[r2SCAN+rVV10] O_i near the a-HfO2/1L-WSe2 interface, 0.1 Å into the monolayer WSe2 from interface 1, bonded to 1 Hf + 1 Se at charge 0, bonded to 3 Hf at charge -2 (remark: one site in one model; one charge is only metastable; includes a wider rearrangement of the stack; the defect moves or rebonds away from this site; not converged with the cell's size; its depth differs with its charge; the same calculation in HSE06 missed its lab check): (0/-2) charge transition level above the VBM of monolayer WSe2 = -0.67 eV, (-1/-2) charge transition level above the VBM of monolayer WSe2 = -1.73 eV